Simulation summary

1. a-InGaZnO4 at a low density of 5.53 g/cm³, O atom (bonded to 4 In at 2.15 to 2.28 Å), undefected host, quenched structure no. 8: HSE06 on r2SCAN geometries (remark: such values missed their lab check; a learned potential made the glass) quadrupole coupling C_Q of ¹⁷O 3.40 MHz
2. amorphous 2:3:1 indium-gallium-zinc oxide, O atom (bonded to 2 In and 1 Ga at 1.82 to 2.26 Å), undefected host, quenched structure no. 2: r2SCAN with semicore states (remark: such values missed their lab check; a learned potential made the glass) quadrupole coupling C_Q of ¹⁷O -4.27 MHz
3. amorphous 2:1:1 indium-gallium-zinc oxide, O atom (bonded to 3 In and 1 Ga at 1.97 to 2.30 Å), undefected host, quenched structure no. 1: r2SCAN with semicore states (remark: such values missed their lab check; a learned potential made the glass) quadrupole coupling C_Q of ¹⁷O 2.40 MHz
4. amorphous 5:1:6 indium-gallium-zinc oxide, O atom (bonded to 2 In and 1 Zn; to 2 In and 2 Zn without the defect; 3.51 Å from the defect) at interstitial H (charge -1; as a hydroxyl; nearest metals In at 2.6 Å, In at 2.7 Å, In at 2.7 Å, Zn at 2.8 Å and Ga at 2.9 Å): LAK on r2SCAN geometries (remark: such values missed their lab check; a learned potential made the glass; metals trap two of the electrons, and in HSE06 such forms are almost never as stable as charge +1; includes a lasting rearrangement of the glass) quadrupole coupling C_Q of ¹⁷O 3.66 MHz
5. amorphous In-Ga oxide (In:Ga = 3:1), O atom (bonded to 2 In and 1 Ga at 1.86 to 2.15 Å), defect-free, quenched sample 4: r2SCAN with semicore states (remark: such values missed their lab check; a learned potential made the glass) quadrupole coupling C_Q of ¹⁷O 5.17 MHz
6. amorphous In-Zn oxide (In:Zn = 1:5), O atom (bonded to 4 Zn at 1.87 to 1.98 Å), defect-free, quenched sample 1: HSE06 on r2SCAN geometries (remark: such values missed their lab check; a learned potential made the glass; the sign means little, as η is near 1) quadrupole coupling C_Q of ¹⁷O -1.44 MHz
7. amorphous 3:1:2 indium-gallium-zinc oxide, O atom (bonded to 1 Ga and 2 Zn; 3.00 Å from the defect) at an O vacancy holding one H (charge -1; as H on metal; the missing O was bonded to 2 In and 2 Zn; nearest metals In at 1.3 Å, In at 1.7 Å, In at 2.8 Å, Zn at 3.8 Å and Ga at 3.8 Å): LAK on r2SCAN geometries (remark: such values missed their lab check; a learned potential made the glass; metals trap two of the electrons, and in HSE06 such forms are almost never as stable as charge +1; the sign means little, as η is near 1) quadrupole coupling C_Q of ¹⁷O 4.37 MHz
8. amorphous In-Ga-O with In:Ga = 1:5, O atom (bonded to 3 Ga; 2.68 Å from the defect) at interstitial H (charge -1; as H on metal; nearest metals Ga at 1.5 Å, Ga at 2.8 Å, Ga at 3.1 Å, Ga at 3.3 Å and In at 3.4 Å): r²SCAN (remark: such values missed their lab check; a learned potential made the glass; usually not the lowest form at this charge) quadrupole coupling C_Q of ¹⁷O 5.12 MHz, field-gradient asymmetry η 0.61
9. amorphous In-Zn oxide (In:Zn = 1:1), O atom (bonded to 3 In and 1 Zn; 3.53 Å from the defect) at interstitial H (charge +1; as a hydroxyl; nearest metals In at 2.6 Å, Zn at 2.6 Å, In at 2.7 Å, In at 2.9 Å and In at 3.0 Å): LAK on r2SCAN geometries (remark: such values missed their lab check; a learned potential made the glass; includes a lasting rearrangement of the glass) quadrupole coupling C_Q of ¹⁷O 2.94 MHz
10. amorphous 3:1:1 indium-gallium-zinc oxide, O atom (bonded to 2 In and 1 Zn; 2.76 Å from the defect) at an O vacancy (charge 0; the missing O was bonded to 2 In and 2 Zn; nearest metals In at 1.8 Å, Zn at 2.0 Å, Zn at 2.1 Å, In at 2.4 Å and Zn at 3.2 Å): r²SCAN (remark: such values missed their lab check; a learned potential made the glass) quadrupole coupling C_Q of ¹⁷O -3.19 MHz, field-gradient asymmetry η 0.51
11. amorphous In-Ga-Zn oxide (In:Ga:Zn = 1:3:2), O atom (bonded to 1 In, 1 Ga and 1 Zn; 2.88 Å from the defect) at an O vacancy holding one H (charge -1; as H on metal; the missing O was bonded to 2 Ga and 1 Zn; nearest metals Zn at 1.9 Å, Ga at 2.0 Å, Ga at 2.7 Å, Ga at 3.2 Å and In at 3.4 Å): LAK on r2SCAN geometries (remark: such values missed their lab check; a learned potential made the glass; metals trap two of the electrons, and in HSE06 such forms are almost never as stable as charge +1) quadrupole coupling C_Q of ¹⁷O 3.41 MHz
12. amorphous 2:2:1 indium-gallium-zinc oxide, O atom (bonded to 2 Ga and 1 Zn; 3.62 Å from the defect) at interstitial H (charge -1; as H on metal; nearest metals In at 1.7 Å, Ga at 2.5 Å, Ga at 2.6 Å, Ga at 3.3 Å and Ga at 3.3 Å): r²SCAN (remark: such values missed their lab check; a learned potential made the glass; the structure isn't a minimum in HSE06; usually not the lowest form at this charge) quadrupole coupling C_Q of ¹⁷O 5.54 MHz, field-gradient asymmetry η 0.25
13. amorphous 10:1:1 indium-gallium-zinc oxide, O atom (bonded to 4 In; 3.00 Å from the defect) at an O vacancy (charge 0; the missing O was bonded to 3 In; nearest metals In at 1.4 Å, In at 2.1 Å, In at 2.2 Å, In at 3.2 Å and In at 3.6 Å): HSE06 on r2SCAN geometries (remark: such values missed their lab check; a learned potential made the glass) quadrupole coupling C_Q of ¹⁷O -1.37 MHz
14. amorphous In-Zn-O with In:Zn = 1:3, O atom (bonded to 2 In and 2 Zn; 3.16 Å from the defect) at interstitial H (charge -1; as a hydroxyl; nearest metals Zn at 2.3 Å, Zn at 2.5 Å, Zn at 2.6 Å, In at 2.7 Å and Zn at 3.0 Å): HSE06 on r2SCAN geometries (remark: such values missed their lab check; a learned potential made the glass; it may ionize in a larger cell; metals trap two of the electrons, and in HSE06 such forms are almost never as stable as charge +1) quadrupole coupling C_Q of ¹⁷O 1.40 MHz
15. amorphous 1:1:4 indium-gallium-zinc oxide, O atom (bonded to 1 In and 3 Zn; 3.83 Å from the defect) at interstitial H (charge +1; as a hydroxyl; nearest metals Zn at 2.3 Å, Ga at 2.5 Å, Zn at 2.5 Å, In at 2.6 Å and Zn at 2.9 Å): HSE06 on r2SCAN geometries (remark: such values missed their lab check; a learned potential made the glass; includes a lasting rearrangement of the glass) quadrupole coupling C_Q of ¹⁷O 2.01 MHz
16. amorphous In-Ga-Zn oxide (In:Ga:Zn = 4:2:3), O atom (bonded to 2 In and 2 Zn; 2.72 Å from the defect) at an O vacancy holding two H (charge +2; as one H on metal and a hydroxyl; the missing O was bonded to 3 In and 1 Zn; nearest metals In at 2.0 Å, Zn at 2.1 Å, In at 2.3 Å, In at 2.7 Å and Ga at 3.1 Å): LAK on r2SCAN geometries (remark: such values missed their lab check; a learned potential made the glass) quadrupole coupling C_Q of ¹⁷O 2.59 MHz
17. amorphous In-Ga-Zn oxide (In:Ga:Zn = 5:1:3), O atom (bonded to 2 In and 2 Zn; 2.62 Å from the defect) at interstitial H (charge -1; as H on metal; nearest metals In at 1.8 Å, Zn at 1.9 Å, In at 2.3 Å, Ga at 2.5 Å and Zn at 3.4 Å): HSE06 on r2SCAN geometries (remark: such values missed their lab check; a learned potential made the glass; usually not the lowest form at this charge) quadrupole coupling C_Q of ¹⁷O 2.62 MHz
18. amorphous Ga2O3, O atom (bonded to 3 Ga; 3.02 Å from the defect) at an O vacancy holding two H (charge +2; as one H on metal and a hydroxyl; the missing O was bonded to 3 Ga; nearest metals Ga at 1.8 Å, Ga at 1.8 Å, Ga at 2.6 Å, Ga at 3.1 Å and Ga at 3.5 Å): LAK on r2SCAN geometries (remark: such values missed their lab check; a learned potential made the glass) quadrupole coupling C_Q of ¹⁷O 5.50 MHz
19. amorphous In-Zn oxide (In:Zn = 2:1), O atom (bonded to 3 In and 1 Zn; 3.53 Å from the defect) at interstitial H (charge -1; as a hydroxyl; nearest metals In at 2.5 Å, In at 2.8 Å, In at 2.8 Å, In at 3.1 Å and In at 3.4 Å): LAK on r2SCAN geometries (remark: such values missed their lab check; a learned potential made the glass; metals trap two of the electrons, and in HSE06 such forms are almost never as stable as charge +1; includes a lasting rearrangement of the glass; the sign means little, as η is near 1) quadrupole coupling C_Q of ¹⁷O -1.56 MHz
20. amorphous 2:1:3 indium-gallium-zinc oxide, O atom (bonded to 2 In and 2 Zn; 2.74 Å from the defect) at interstitial H (charge -1; as H on metal; nearest metals Zn at 1.6 Å, Zn at 1.7 Å, In at 2.9 Å, In at 3.1 Å and Zn at 3.3 Å): LAK on r2SCAN geometries (remark: such values missed their lab check; a learned potential made the glass; usually not the lowest form at this charge) quadrupole coupling C_Q of ¹⁷O 2.15 MHz
21. amorphous form of In2O3, O atom (bonded to 4 In; 3.28 Å from the defect) at an O vacancy (charge 0; the missing O was bonded to 4 In; nearest metals In at 1.6 Å, In at 1.8 Å, In at 2.2 Å, In at 2.5 Å and In at 3.6 Å): LAK on r2SCAN geometries (remark: such values missed their lab check; a learned potential made the glass) quadrupole coupling C_Q of ¹⁷O 3.35 MHz
22. amorphous 1:2:1 indium-gallium-zinc oxide, O atom (bonded to 1 In and 2 Ga; 3.52 Å from the defect) at interstitial H (charge +1; as a hydroxyl; nearest metals Zn at 2.5 Å, Zn at 2.5 Å, Zn at 2.5 Å, Ga at 3.2 Å and Ga at 3.2 Å): r²SCAN (remark: such values missed their lab check; a learned potential made the glass) quadrupole coupling C_Q of ¹⁷O 5.79 MHz, field-gradient asymmetry η 0.41
23. amorphous In-Ga-O with In:Ga = 1:1, O atom (bonded to 2 In and 1 Ga; 2.46 Å from the defect) at an O vacancy holding one H (charge -1; as H on metal; the missing O was bonded to 1 In and 2 Ga; nearest metals In at 1.5 Å, Ga at 1.7 Å, Ga at 2.7 Å, Ga at 3.5 Å and In at 3.7 Å): HSE06 on r2SCAN geometries (remark: such values missed their lab check; a learned potential made the glass; metals trap two of the electrons, and in HSE06 such forms are almost never as stable as charge +1) quadrupole coupling C_Q of ¹⁷O 4.82 MHz
24. amorphous 1:4:1 indium-gallium-zinc oxide, O atom (bonded to 2 Ga and 1 Zn at 1.85 to 2.00 Å), undefected host, quenched structure no. 2: HSE06 on r2SCAN geometries (remark: such values missed their lab check; a learned potential made the glass) quadrupole coupling C_Q of ¹⁷O 3.96 MHz